DFT results

TaNbSi2P2 (P4mm)
functional: mTASK
DOS near EF (about ±0.4 eV): 0.187 states/eV per atom

Ba2Ir2BSn2 (C2/m), Ru substituting for Ir, 1 in 8
functional: OFR2
DOS near EF (about ±0.4 eV): 0.415 states/eV per atom